Simulation summary

PBE0-D3(BJ)//ωB97X-D3(BJ) gives the gas-phase dissociative ionization e⁻ + MoMeCl5 → MoMeCl4⁺ (rearranged) + Cl + 2 e⁻ (remark: not checked against measurements) a thermochemical threshold energy at 0 K of 9.31 eV. ωB97M-V//ωB97X-D3(BJ) gives gaseous CF3C(O)CF2 (remark: not checked against measurements) an adiabatic ionization energy of 9.50 eV. r2SCAN-D4//ωB97X-D3(BJ) predicts that the gas-phase dissociation ZnCl2(SMe2) → ZnCl2 + Me2S (remark: not checked against measurements) has a bond dissociation energy at 0 K of 0.84 eV. ωB97M-V//ωB97X-D3(BJ) gives Cl atom loss from gaseous NiCl2(AsH3) to form NiCl(AsH3) (remark: not checked against measurements) a bond dissociation energy at 0 K of 2.96 eV. ωB97M-V//ωB97X-D3(BJ) predicts that the gas-phase fragmentation of BF2Br⁺ to F⁺ and neutral BFBr (remark: not checked against measurements) has a dissociation energy at 0 K of 13.32 eV. r2SCAN+rVV10 predicts that a coherent epitaxial W layer on clean c-TaN(100) (2 ML thick) (remark: includes a change of the substrate itself; a soft, vacancy-free slab, unlike the real crystal; the slab's layers can slide, which moves energies by 0.2 eV) has a work function of 4.22 eV, a shortest distance from the first layer to substrate N of 2.19 Å, a Bader charge per atom of the first layer of 0.05 e, a magnitude of the top layer's Hirshfeld spin moment per atom of 0.41 μB and a top layer's d-band centre relative to the Fermi level of 0.12 eV. r2SCAN+rVV10 gives a surface Cu atom (bonded to 9 Cu, and to S of the adsorbate; 0.1 Å above the adsorbate-free surface's top heavy atom) beside intact adsorbed BuSH on uncovered (111) face of copper (coverage 1.14 × 10¹⁴ cm⁻²) a shortest bond length Cu-Cu of 2.54 Å, a longest bond length Cu-Cu of 2.58 Å and a bond length Cu-S (to the adsorbate) of 2.33 Å. ωB97M-V//ωB97X-D3(BJ) predicts that gaseous Ru(CO)3(NMe3) (name: tricarbonyl(trimethylamine)ruthenium) has a Ru 4d share of the orbital emptied by vertical ionization of 67 %, a C 2p share of the orbital emptied by vertical ionization of 12 %, a O 2p share of the orbital emptied by vertical ionization of 10 %, a C 2s share of the orbital emptied by vertical ionization of 6 % and a root-mean-square radius of the orbital emptied by vertical ionization of 1.6 Å. r2SCAN-D4//ωB97X-D3(BJ) gives gaseous Ta(NEt2)2⁻ (triplet, anion of: bis(diethylamido)tantalum) (remark: the singlet is spin-contaminated, so the true gap is probably about twice this; a ground state's spin is unsure) an electronic energy of the singlet relative to the triplet of -0.03 eV. r2SCAN gives a peroxide center from intrinsic hole trapping (q = +2) in amorphous indium-gallium-zinc oxide with a metal atom ratio of 10:1:1 (on atoms within a few Å of an O site at the top of the valence band, originally bonded to Zn at 2.08 Å, In at 2.10 Å, In at 2.11 Å, In at 2.21 Å, Fermi level at the conduction band minimum, against the perfect film) (remark: a learned potential made the glass; not checked against measurements, and a related check on crystals missed; one site in one model; the holes would rather be in the valence band) a formation energy (charge +2) of 2.42 eV. r2SCAN gives aluminum substituting for copper at the Σ5 (310)[001] symmetric tilt grain boundary in θ-CuAl2 (lowest-energy site, one antisite per 0.91 nm²) a shortest Al-Cu distance from the antisite atom of 2.32 Å, a shortest Al-Al distance from the antisite atom of 2.55 Å, a Bader charge of the Al antisite atom of 0.65 e and a Voronoi volume of the Al antisite atom of 14.0 Å³. HSE06-D3(BJ)//r2SCAN+rVV10 predicts that the reaction Zr(NMe2)4 → ZrC8H24N4* (in which the surface's N-Si bond parts; Zr(NMe2)4 = tetrakis(dimethylamido)zirconium) on non-crystalline Si3N4 with 4.3 surface NH2 and 4.3 surface NH per square nanometer (1.16 nm² supercell) (remark: r2SCAN+rVV10 missed its lab check on barriers; its edge-sharing tetrahedra may be unusually reactive; one patch of a glass that a learned potential made; the slab has a lower form) has an activation barrier (from the adsorbed state) of 1.29 eV and a transition-state energy (relative to the separated reactants) of -0.02 eV. transition-state theory on r2SCAN+rVV10 gives the reaction toluidine → C7H8N* + H* (by C-H scission, on the surface's metal atoms; toluidine = p-toluidine) on bare TiN(100) surface (1.16 nm² supercell, gas pressure 10 Pa) (remark: this method missed its lab check on sticking probabilities; assumes that the H is carried off) a log10 of the net rate per site in s⁻¹, ignoring competing reactions (150 °C) of -3.5, a log10 of the net rate per site in s⁻¹, ignoring competing reactions (250 °C) of -0.8, a log10 of the net rate per site in s⁻¹, ignoring competing reactions (350 °C) of -0.7 and a log10 of the net rate per site in s⁻¹, ignoring competing reactions (450 °C) of -0.7. rev-vdW-DF2 predicts that Ru substituting for one Pt atom at a depth of 2.3 Å in Pt(111) (remark: this method missed its lab check on pure metals) has a substitution energy (Ru taken from solid Ru, Pt returned to solid Pt) of 0.01 eV and a segregation energy (from the like site 4.6 Å deep, negative if this site is favored) of 0.01 eV. DD-RSH-CAM predicts that the Al_{Zr} defect in ordered Hf0.5Zr0.5O2 [P21] (atomically ordered alloy) has a distance from the Al atom to its nearest neighbour, O (charge +1) of 1.82 Å, a displacement of the Al atom from the lattice site (charge +1) of 0.47 Å, a distance from the Al atom to its nearest neighbour, O (charge -1) of 1.89 Å and a displacement of the Al atom from the lattice site (charge -1) of 0.25 Å. ωB97X-D3(BJ) gives gaseous Ir(acac)2⁻ (singlet, anion of: bis(acetylacetonato)iridium) a Ir-O distance (center to ligand) of 2.019 Å, a smallest O-Ir-O angle of 85 degrees and a largest O-Ir-O angle of 180 degrees.